Calculated properties

compound, space group, system, theory, ionisation energy [eV]
CaAsTe3, R-3, "sheet, 1 layer", DFT-LDA, 5.80